Calculated properties

At the HSE12s level, trigonal Co1 Fe1 Mn2 Ni8 (P$\bar{3}$1m, trigonal) (remark: doubtful: the cell isn't fully relaxed) shows a volume of 13.3 Å³ per atom. According to r2SCAN+rVV10, a neutral vacancy on the K sublattice (site 2 of 2) in monoclinic K2 S4 Sr1 Th1 (P2/m, monoclinic) (48-atom cell, from the pure elements) has a formation energy of 4.43 eV.